Calculated properties

Formula & Symmetry & Method & Remark & Formation energy [eV/atom] \\
\hline
PdRb$_{2}$F$_{3}$Cl & #38 & HSE06 & - & -2.12 \\
Al$_{2}$GaZnIn & #107 & PBEsol & - & 0.05 \\
HfZn2 & P-3m1 & HSE06 & - & -0.11 \\
BiSr$_{4}$Te$_{2}$Br & #139 & PET-OMat-S (machine-learned potential) & - & -1.58 \\
Mg$_{7}$S$_{2}$Se$_{3}$Te$_{2}$ & #160 & AM05 & doubtful: it includes the strain energy of another functional's geometry & -1.10 \\
AgCaGe & #194 & vdW-DF-cx & doubtful: it includes the strain energy of another functional's geometry & -0.46 \\
Al$_{4}$CuRh$_{5}$ & #123 & HSE06 & doubtful: it includes the strain energy of another functional's geometry & -1.12 \\
YAgSSe & P21 & r2SCAN & - & -1.51 \\
Au2HgCl2Br2 & C2 & PBEsol & - & -0.30 \\
A15 PtNb$_{3}$ & - & MS2 & - & -0.44 \\
Sn$_{2}$Pd$_{3}$Mg$_{2}$ & #160 & HSE06 & - & -0.78 \\
BaSrBiVO6 & R3 & LDA & - & -2.69 \\
ZnPt & #129 & r2SCAN+SOC & - & -0.35 \\
ordered Mg$_{0.5}$Hg$_{0.5}$S$_{0.25}$Se$_{0.25}$Te$_{0.5}$ & #35 & r2SCAN & - & -0.73 \\
ScPd5Si & P4/mmm & PBEsol & - & -0.85 \\
ordered Hf$_{1.5}$Zr$_{0.5}$BS & #156 & LAK & doubtful: it includes the strain energy of another functional's geometry & -1.30 \\
In$_{2}$Al$_{2}$As$_{3}$Bi & #38 & LDA & - & -0.21 \\
LuGaO3 & R-3c & PBEsol & - & -2.68 \\
ZnTa$_3$B$_8$ & No. 191 & PBEsol & - & -0.47 \\
ordered CsAuZn$_{0.5}$Hg$_{0.5}$Te$_{2}$ & #21 & PET-OMAD-S (machine-learned potential) & - & -0.47 \\
ordered In$_{0.5}$Ga$_{0.5}$S$_{0.5}$Se$_{0.5}$ & #160 & HSE06+D3(BJ) & - & -0.67 \\
PbHgAg$_{2}$STe$_{3}$ & #8 & r2SCAN & - & -0.15 \\
GaInSb & #194 & HSE06 & - & 0.06 \\
TcCsRb$_{2}$O$_{4}$ & #82 & r2SCAN-L & - & -1.69 \\